DFT results

- ErCo(CN)6·4H2O (Cmcm): r²SCAN+rVV10 (remark: 4f levels left out) formation energy relative to the convex hull 203 meV atom⁻¹, density 2.53 g/cc
- monoclinic NaTiVCl6 (C2/c): r²SCAN+U cell volume per atom 23.7 Å³ per atom
- rhombohedral Li2CuAl2 (R-3m): r2SCAN meta-GGA ρλ along the worst axis 17.2 ×10⁻¹⁶ Ω m²
- cubic V3Zn3C (Fd-3m): r2SCAN meta-GGA electronic density of states at the Fermi level N(E_F) 0.32 per eV per atom
- tetragonal MnNi7Bi2As2 (I4/mmm): r2SCAN meta-GGA size of the spin moment per manganese atom with spin-orbit interaction included 3.64 μB, net spin moment μ_S from a spin-orbit calculation 4.25 μB per formula unit
- orthorhombic SrCa14Y (Amm2): r2SCAN meta-GGA electronic density of states at the Fermi level N(E_F) 0.76 per eV per atom
- rhombohedral Rb3K3PuBr8 (R-3m): r²SCAN+U size of the spin moment per plutonium atom with spin-orbit interaction included 5.44 μB, net spin moment μ_S from a spin-orbit calculation 5.87 μB per formula unit
- orthorhombic Na2AuBi (Cmcm): r²SCAN+rVV10 cell volume per atom 26.0 Å³ per atom
- C15H14ClN5O4 (C2/c): r²SCAN+rVV10 mean C Bader volume 9.7 Å3, mean H Bader volume 5.6 Å3, mean O Bader volume 17.3 Å3, mean N Bader volume 13.2 Å3, mean Cl Bader volume 5.5 Å3
- tetragonal Ag5Te3 (I4/mcm): r²SCAN+rVV10 absorptive part of the interband relative permittivity at 0.5 eV 3.9, absorptive part of the interband relative permittivity at 0.75 eV 1.8, absorptive part of the interband relative permittivity at 1 eV 1.3, absorptive part of the interband relative permittivity at 1.25 eV 1.5, absorptive part of the interband relative permittivity at 1.5 eV 3.8, absorptive part of the interband relative permittivity at 2 eV 11
- hexagonal Zr9Re4P (P63/mmc): r2SCAN meta-GGA number of electrons in occupied 4d states per Zr atom 3.0, centre of gravity of the occupied Zr 4d states with respect to the Fermi energy -1.87 eV, number of electrons in occupied 5d states per Re atom 5.9, centre of gravity of the occupied Re 5d states with respect to the Fermi energy -2.72 eV, number of electrons in occupied 3p states per P atom 3.8, centre of gravity of the occupied P 3p states with respect to the Fermi energy -4.25 eV
- tetragonal ZrNiIrZn (I-4m2): r2SCAN meta-GGA mean Bader effective charge Q_B of Zr 1.68 e, mean Bader effective charge Q_B of Ni -0.37 e, mean Bader effective charge Q_B of Ir -1.49 e, mean Bader effective charge Q_B of Zn 0.18 e